First-principles data

With DFT-r2SCAN, we obtain for rhombohedral KRhSSe in R3m an enthalpy of formation of -0.89 eV atom⁻¹.